With PBE, we obtain for Mn2RhNiAs2 [Pm] an E_f of -0.29 eV atom⁻¹.

With PBE, we obtain for LiBeP [P4/nmm] ((001) plane strained biaxially by +1%) an out-of-plane strain normal to (001) of -0.422 %.

With LDA, we obtain for TaGe2Sb [P3m1] (remark: doubtful: it includes the strain energy of another functional's geometry) an E_f of 0.35 eV atom⁻¹.

Calculations on HfSiC2 [Cm] with PBEsol yield an E_f of -0.05 eV atom⁻¹.